Simulation summary

[r2SCAN+rVV10] TaTe4W (space group #8): tantalum electric field gradient (V_zz) = -10.3 ×10²¹ V/m², asymmetry parameter of the electric field gradient at Ta = 0.41, Ta quadrupolar coupling constant C_Q (absolute value) = 789 MHz, highest Ta NQR frequency = 166 MHz, tungsten electric field gradient (V_zz) = -16.2 ×10²¹ V/m², asymmetry parameter of the electric field gradient at W = 0.90
[r²SCAN] AlF9Y2 (space group #164): yttrium electric field gradient (V_zz) = -1.36 ×10²¹ V/m², asymmetry parameter of the electric field gradient at Y = 0.00, aluminum electric field gradient (V_zz) = 0.13 ×10²¹ V/m², asymmetry parameter of the electric field gradient at Al = 0.00, Al quadrupolar coupling constant C_Q (absolute value) = 0.461 MHz, highest Al NQR frequency = 0.138 MHz